DFT results

We ran CHGNet 0.3.0 (machine-learned potential) on Hg2STe [P4/mmm] (in the unit cell of Eu2STe) and found that its lowest optical phonon at the zone centre (negative if imaginary) is -151.1 cm⁻¹. When Bi2InGaO6 [P-6m2] (external pressure of 1.5 GPa) is calculated with PBEsol, the lattice constant a is 3.662 Å, the lattice constant c is 12.23 Å, the density is 8.162 g/cm³, the mean distance to the nearest neighbour is 2.085 Å, the shortest distance from In to its first shell of neighbours is 2.114 Å and the longest distance from In to its first shell of neighbours is 2.114 Å. We ran PET-OMat-S (machine-learned potential) on MnCoAs [P4/nmm] and found that its volume is 13 Å³/atom. When Ti8C5 [R-3m] ((0001) plane strained biaxially by +1.5%) is calculated with PBEsol, the calculated band gap is 0.0 eV.